MoW₃Se₆Te₂ (space group No. 25), +1.8% shear strain between [010] and [001]
functional: GW (G0W0 from PBE)
calculated energy band gap: 1.07 eV

HfSiC₂ (space group No. 186)
functional: GW (G0W0 from PBEsol)
calculated energy band gap: 1.48 eV